Calculated properties

Q: What does DFT (r2SCAN) give for tetragonal AgAlPd2 (space group P4/mmm)?
A: The formation energy is -0.62 eV/atom.

Q: What does DFT (r2SCAN) give for orthorhombic Ag4Sc5Si6 (space group Immm)?
A: The formation energy is -0.52 eV/atom.

Task: estimate the DFT (r2SCAN) result for orthorhombic B4CrTm (space group Pbam) (no spin).
Answer: formation energy -0.71 eV/atom

Q: What does DFT (r2SCAN) give for orthorhombic B3NiW3 (space group Cmcm)?
A: The formation energy is -0.44 eV/atom.

Q: What does hybrid DFT (HSE06) give for triclinic N2OTi2 (space group P1)?
A: The formation energy is -2.02 eV/atom.

Q: What does DFT (r2SCAN) give for Dy3Pt5Ga6 (space group Immm)?
A: The formation energy is -1.05 eV/atom.

Task: estimate the DFT (r2SCAN) result for tetragonal BiNdTe (space group P4/nmm).
Answer: formation energy -1.29 eV/atom

Task: estimate the r2SCAN+D4 result for tetragonal Hf3Te2 (space group I4/mmm).
Answer: formation energy -0.70 eV/atom